Computed values

At the SevenNet-l3i5 (machine-learned potential) level, MnPt4 (I4/m) (remark: not the ground state) shows an arithmetic mean of the Voigt and Reuss shear moduli of 72.95 GPa, a Young's modulus E in the Hill approximation of 196.4 GPa, an elastic stiffness constant C11 of 310.0 GPa, an elastic stiffness constant C12 of 153.7 GPa, an elastic stiffness constant C13 of 183.5 GPa and an elastic stiffness constant C33 of 257.9 GPa.
At the GGA-PBEsol level, triclinic MgCaLi₂Br₅Cl (No. 1) shows a ΔEf of -1.84 eV atom⁻¹.